Ti₃Pb [Cmcm] by DFT (PBEsol) → formation energy -0.1 eV/atom
Na₃AlF₆ [I4/mmm] by hybrid DFT (HSE06) → formation energy -3.2 eV/atom; vs lab value: Na3AlF6 (II): formation enthalpy = -759.6 kcal/mol